| formula | space group | system | functional | remark | density of states within about 0.4 eV of the Fermi level [states/eV per atom] |
|---|---|---|---|---|---|
| Sn₃Ge₁₃ | #8 | neutral Ge vacancy (site 4 of 13), 48-atom cell | SG4 | - | 0.162 |
| BaSrGa₆Al₂ | #99 | - | BEEF-vdW | doubtful | 0.300 |